{"compound": "beta-Ga2O3", "space_group": "C2/m", "system": "interstitial O, charge -2, atom: Ga with 5 O at 1.84 to 2.05 Å, 2.1 Å from the defect", "method": "r2SCAN ΔSCF", "remark": "such values missed their lab check, which had only other elements", "ΔE_B(Ga 2p) relative to the same site in the perfect lattice [eV]": -1.04, "ΔE_B(Ga 2p) relative to the perfect-crystal Ga site average [eV]": -1.00, "initial-state component of the gallium 2p XPS chemical shift, referenced to the same crystallographic site in the defect-free host [eV]": -1.04, "core-hole screening component of the gallium 2p XPS chemical shift vs. the same crystallographic site in the defect-free crystal [eV]": 0.00}
{"compound": "a-InGaZnO₄", "system": "Ga atom (with a share of the trapped electrons; neighbours O at 1.89, 1.89 and 2.02 Å; nearest metal Zn at 2.38 Å; 1.96 Å from the defect) at an O vacancy (charge 0; the missing O was bonded to 1 In, 1 Ga and 2 Zn; nearest metals Zn at 1.5 Å, Ga at 2.0 Å, Zn at 2.3 Å, In at 2.9 Å and Ga at 3.3 Å)", "method": "HSE06 ΔSCF on r2SCAN geometries", "remark": "not checked against measurements; a learned potential made the glass", "XPS chemical shift ΔE_b of the Ga 2p level relative to its mean in the defect-free film [eV]": -0.70}